| Crystal | Space group | System | Method | Mean nearest-neighbor separation [Å] | Geometric slab thickness excluding atomic radii [Å] | Closest atom–atom distance [Å] |
|---|---|---|---|---|---|---|
| zinc-blende GaBi | F-43m | (110) surface, 11.2 Å film | DFT-PBEsol | 2.729 | 9.478 | 2.709 |